Computed values

ωB97X-D3(BJ) predicts that gaseous Ru(Me-amd)2(CO) (name: carbonylbis(N,N'-dimethylacetamidinato)ruthenium) has a shortest distance from the central ruthenium atom to a ligand nitrogen atom of 2.082 angstrom, a max. central atom-ligand distance d(Ru-N) of 2.099 angstrom, a r(Ru-C) (center to ligand) of 1.756 angstrom, a smallest angle between Ru–C and Ru–N bonds at the same Ru atom of 96 deg, a widest C–Ru–N angle of 99 deg and a N-Ru-N bond angle (min.) of 62 deg.
PBE0-D3(BJ) gives gaseous Ru(acnac)3 (acnac: 4-methylamino-3-penten-2-onato) a shortest Ru-N distance, centre to ligand of 2.026 angstrom, a largest Ru-N separation between central Ru and a ligand N of 2.080 angstrom, a shortest Ru-O distance, centre to ligand of 1.997 angstrom, a largest Ru-O separation between central Ru and a ligand O of 2.017 angstrom, an intrinsic atomic orbital charge on the central Ru of 1.13 e and a QTAIM charge on the central Ru of 1.56 e.
PBE0-D3(BJ) gives gaseous Ru(tBu-amd)2(CO)2 (tBu-amd: N,N'-di-tert-butylacetamidinato) a shortest Ru-N distance, centre to ligand of 2.116 angstrom, a largest Ru-N separation between central Ru and a ligand N of 2.152 angstrom, a central-atom-to-ligand Ru-C distance of 1.851 angstrom, an intrinsic atomic orbital charge on the central Ru of 0.79 e and a QTAIM charge on the central Ru of 1.21 e.
PBE0-D3(BJ) predicts that gaseous Ru(nacnac)3 (nacnac: N,N'-dimethyl-2,4-pentanediiminato) has a shortest Ru-N distance, centre to ligand of 2.042 angstrom, a largest Ru-N separation between central Ru and a ligand N of 2.120 angstrom, an intrinsic atomic orbital charge on the central Ru of 0.99 e and a QTAIM charge on the central Ru of 1.41 e.